{"compound": "Ca₂SSe₃Sr₄Te₂", "space_group": "#12", "method": "GGA-PBEsol", "V/N [A^3/atom]": 30.0}
{"compound": "PtSTe₃Ti", "space_group": "#156", "system": "P substitutional on S (P(S)), 1 in 4", "method": "rVV10", "substitution energy [eV]": 1.25}
{"compound": "GeO₈SrV₂(100) surface", "space_group": "#12", "system": "12.6 Å film", "method": "GGA-PBEsol", "electron affinity [eV]": 5.32}
{"compound": "16H polytype of CdI2", "space_group": "P63mc", "system": "sheet, 1 layer", "method": "rVV10", "cleavage energy Ecl [J/m^2]": 0.27}